Computed values

Ni3 Te4 Ti1 in P-43m | r²SCAN | G: 16.9 GPa | Young modulus: 44.7 GPa | ν: 0.32 | density: 6.52 g/cc | inverse volume compressibility: 41.6 GPa | universal anisotropy index A^U: 0.08